formula; symmetry; case; functional; vibrational energy ħω of Ar in the fixed host (lowest of three modes) [meV]; vibrational energy ħω of Ar in the fixed host (middle of three modes) [meV]; vibrational energy ħω of Ar in the fixed host (highest of three modes) [meV]
hexagonal titanium aluminum carbide (Ti2AlC); P63/mmc, no. 194; Ar interstitial (Ar_i), most favorable site, Ar coordination: 2 Ti + 3 Al, host Al off-lattice; r2SCAN; 25; 25; 39